Computed values

Pb2Mg6Si (Immm, No. 71)
functional: r2SCAN meta-GGA
total magnetic moment per atom: 0.00 μ_B/atom